First-principles data

Crystal & Symmetry & Case & expt. & Functional & Result \\
\hline
spinel CdAl2O4 & Fd-3m & - & - & r2SCAN & mass density 5.21 g/cm3; ΔE vs. competing phases 28 meV/atom; atomization energy per atom 5.50 eV per atom \\
SnSr$_2$ & Pnma & - & density 4.29 g/cm³ (NiSiTi type, X-ray diffraction) & HSEsol & calculated E$_g$ (direct) 0.50 eV; calculated band gap including spin-orbit coupling 0.47 eV; mass density 4.40 g/cm3 \\
Mg$_3$Pd & P6$_3$/mmc & - & - & r2SCAN & formation energy -0.39 eV per atom \\
Cd6MnO8 & Fm-3m & - & - & HSE06 & Young's modulus E from the HSE06 hybrid functional 136 GPa; modulus of rigidity 50.8 GPa; bulk modulus 138 GPa; lowest shear modulus over all planes and directions 47.7 GPa; Pugh's ratio B/G 2.72 \\
Mg$_8$N$_6$Zn & Fmmm & - & - & r2SCAN & formation energy -0.69 eV per atom \\
SrAu3Ga4 & P4/mmm & - & - & r2SCAN & modulus of rigidity 22 GPa; modulus of elasticity 60 GPa \\
four-layer hexagonal BaO$_3$Ru & - & without spin polarization & - & r2SCAN & bulk modulus B 137 GPa \\
Co$_4$Zn$_3$ & I4/mmm & - & - & r2SCAN & mass density 8.62 g/cm3; ΔE vs. competing phases 58 meV/atom; atomization energy per atom 3.32 eV per atom; DOS at the Fermi level 0.50 per eV per atom \\
pyrochlore O$_7$Pt$_2$Y$_2$ & - & - & - & HSE06 & calculated bandgap 3.15 eV \\
VCo2Pd & R-3m & - & - & r2SCAN & mean atomic volume 12.3 Å^3/atom \\
CoFe$_8$ & I4/mmm & (100) surface plane & - & r2SCAN & E$_{vac}$ − E$_F$ 3.72 eV \\
Mg2NCl & R-3m & compare: mixture & - & PBEsol & V$_{PBEsol}$ 13.88 Å^3/atom; energy of formation ΔE$_f$ (GGA-PBEsol) -1.242 eV per atom \\